DFT results

## Cl2CuFRb [I4/mcm], O_F, 1/6 substitution
r2SCAN results
electronic density of states near the Fermi level (within about 0.4 eV): 0.269 states/eV per atom

## ordered In0.2Al0.8P0.2As0.8 [Cm]
PET-OMAD-S+D3(BJ) (machine-learned potential) results
bulk modulus B0: 72 GPa

## TaWMo2C4 [P3m1]
r2SCAN results
a: 2.945 Å
c: 11.37 Å

## Cl2FRb [Cm], S_F, 1/9 substitution
vdW-DF-C09 results
total magnetization of the cell: 1 μ_B
highest spin moment of any atom: 0.547 μ_B

## CrN2W (11-20) surface [R3m], t_film = 4.3 Å
r2SCAN results
remark: not the ground state
work function: 4.3 eV

## MgCdZnTe3 [C2]
PET-OMat-S (machine-learned potential) results
G_Hill: 15.06 GPa
modulus of elasticity (Hill average): 39.78 GPa
Poisson's ratio (Voigt–Reuss–Hill average): 0.320
isotropic aggregate VP: 3.430 km s⁻¹
transverse sound velocity vt of the polycrystalline aggregate: 1.763 km s⁻¹
ΘD (elastic): 182.5 K

## CsAlTe2 [C2/c], (001) surface, 11.9 Å film
BLYP results
electron affinity: 2.0 eV

## Nb3Pt2Ta2Ti [C2]
HSE06 results
theoretical energy band gap: 0.0 eV